First-principles data

MnBr4 in C2/c by r2SCAN+U+rVV10 => shear modulus 6 GPa, Young's modulus 17 GPa
AgPd2Mn in I4/mmm, no. 139 by r²SCAN => shear modulus 46 GPa, Young's modulus 124 GPa